First-principles data

Task: estimate the PET-OMat-S (machine-learned potential) result for Hf1 N1 Ti1 [Cmmm].
Answer: formation energy from the elements -1.3 eV per atom

Task: estimate the PET-OMat-S (machine-learned potential) result for Ge7 Si6 Sn1 [C2].
Answer: formation energy from the elements 0.0 eV per atom

Q: What does MACE-MPA-0 (machine-learned potential) give for ZrHf2TiO8 [C222]?
A: The formation energy from the elements is -3.5 eV per atom.

Task: estimate the r2SCAN result for Ge1 O4 Sn1 [I4$_1$md] (remark: doubtful: it includes the strain energy of another functional's geometry).
Answer: formation energy from the elements -1.8 eV per atom